Calculated properties

compound, symmetry, system, functional, remark, surface energy [J/m^2]
CsGa3Th3Te3, P-31m, (0001) surface, r²SCAN+rVV10, -, 0.18
FeRh₆B₃(001) surface, #8, -, r²SCAN, -, 2.18
RhNbO₄(001) surface, #60, -, r²SCAN, -, 1.33
CsW2O6, Cmmm, (010) surface, r²SCAN, -, 0.28
Mo₂PtN(202̄1) surface, #194, -, r²SCAN, -, 2.18
Cs₁₂Ag₅BiCuV₅Te₂₄(021) surface, #22, -, r²SCAN+rVV10, -, 0.24
CrZr₂VN₄(112̄8) surface, #194, -, r²SCAN, -, 1.54
Ni4B3, Pnma, "(201) surface, no spin", r²SCAN, -, 2.47
Mn₂FeGe(110) surface, #216, -, r²SCAN, -, 1.49
Ti₂Ir₂SnTe(100) surface, #122, -, r²SCAN, may be polar, 1.92
BeB₂O₄(121) surface, #82, -, r²SCAN, -, 1.29
Zr₄IrPt₃Au₄(010) surface, #38, -, LDA, -, 1.70
CaMgAlPN4, Pc, (010) surface, r²SCAN, -, 1.30
Lu2Mg2Ga2HfGeO12, Ibca, (010) surface, r²SCAN, may be polar, 1.54
RhPdZnIn(221) surface, #216, -, r²SCAN+rVV10, -, 1.72
In₅Ga₃N₈(102) surface, #81, -, r²SCAN, -, 1.65